MnGe2F6 (C2/c) by r2SCAN+U+rVV10 -> energy separation to the next valence band of the same spin 0.23 eV
HfTaVO6 (P42nm) by r2SCAN+U -> energy separation to the next valence band of the same spin 0.00 eV
Ra2FeTaO6 (Fm-3m) by r2SCAN+U -> energy separation to the next valence band of the same spin 0.00 eV
CdFeF5 (C2/c) by r2SCAN+U -> energy separation to the next valence band of the same spin 0.32 eV
Li3Ni3IO8 (R-3m) by r2SCAN+U -> energy separation to the next valence band of the same spin 0.00 eV
Na2CrHf2S6 (C2/m) by DFT (r2SCAN) -> energy separation to the next valence band of the same spin 1.14 eV
Ca2CrF6 (P21/c) by r2SCAN+U -> energy separation to the next valence band of the same spin 0.00 eV
Tl2SrPuS4 (P2/m) by r2SCAN+rVV10 -> energy separation to the next valence band of the same spin 0.56 eV
KCuAlF6 (Pnma) by DFT (r2SCAN) -> energy separation to the next valence band of the same spin 0.00 eV
YNiF5 (C2/c) by r2SCAN+U -> energy separation to the next valence band of the same spin 0.00 eV
Ba2YCo2F11 (P32) by r2SCAN+U -> energy separation to the next valence band of the same spin 0.00 eV, depth of the opposite-spin valence-band top below the VBM 0.15 eV
Rb6MnS4 (P63mc) by r2SCAN+rVV10 -> energy separation to the next valence band of the same spin 0.00 eV